First-principles data

Task: estimate the rVV10 result for ReAg2Cl6 [R-3] (remark: not the ground state).
Answer: ΔHf -0.73 eV/atom

Task: estimate the GGA-PBEsol result for Al2YScO6 [R32].
Answer: ΔHf -3.36 eV/atom